DFT results

With DFT-HSE06, we obtain for the Ta–vacancy complex (Ta_{Zr}–V_{O}) in monoclinic zirconia (charge 0, spin 1/2, on the O site with 4 Zr at a mean 2.21 Å, about C1 symmetry, nucleus: Zr with 6 O at 2.08 to 2.22 Å, 3.34 Å from the atom with the most spin) (remark: hardly checked against measurements for such a metal; the isotropic part is numerically unsure by about 3 MHz; the isotropic part lacks core polarization) an isotropic hyperfine parameter a for zirconium-91 of 14.9 MHz.